Simulation summary

At the DFT-LDA level, VPt2SSe5 in P3m1 (remark: doubtful: it includes the strain energy of another functional's geometry) shows a formation energy of -0.5 eV atom⁻¹.
At the DFT (PBEsol) level, Ta5AgIn4 in P4/mmm shows a formation energy of 0.2 eV atom⁻¹.
According to HSE06+D3, C10H5ClSe3 in P-1 has a theoretical Eg (direct) of 1.706 eV and a direction-averaged hole mass mh (harmonic mean) of 3.069 m_e.
At the r2SCAN0 level, ordered Ge0.5Si0.5O2 in Fdd2 (under uniaxial strain of +1.5% in the [001] direction) shows a theoretical Eg (direct) of 7.525 eV.